Simulation summary

At the DFT-r2SCAN level, a neutral nickel-site vacancy (VNi) in monoclinic Ag₂CuNiO₄ (P2/m) (cell size N_atoms = 32) shows a mean outward relaxation of the nearest neighbours around the defect of 0.208 Å and a greatest distance moved by any host atom of 0.247 Å.
According to DFT-r2SCAN, a neutral titanium-site vacancy (VTi) (site 1 of 2) in hexagonal BiTi₆Zn (P6̄m2) (cell size N_atoms = 24) has a N(E) within ~0.4 eV of E_F of 1.131 states/eV per atom.
According to N12-SX, Co substituting for Si (site 3 of 4) in SiGe (R3) (1 in 24) has a net magnetic moment of the simulation cell (spin only) of 1 μB and a maximum site-projected spin moment of 1.377 μB.
At the optB88-vdW level, a gold-on-palladium substitution (AuPd) in rhombohedral As₈Pd₃Rh (R3̄) (substitution level 1/6) (remark: doubtful: it includes the strain energy of another functional's geometry) shows a substitution energy E_sub of 0.69 eV.
According to DFT-PBEsol, a lithium-on-silver substitution (LiAg) in monoclinic AgInSrZn₂ (C2) (substitution level 1/5) has a substitution energy E_sub of 0.23 eV.
At the DFT-PBEsol level, Mg2ZnCd2O5 (Cm) shows a mean atomic volume of 13.4 A^3/atom.
At the DFT-PBEsol level, a neutral aluminum antisite on the iron site (AlFe) in cubic AlFeRuTa (F4̄3m) (cell size N_atoms = 32) (remark: doubtful) shows a net magnetic moment of the simulation cell (spin only) of 0.107 μB and a maximum site-projected spin moment of 0.024 μB.
At the DFT-HSE06 level, the (110) surface of LiMgN (F-43m) (7.0 Å film) shows an E_vac − E_CBM of 2.37 eV.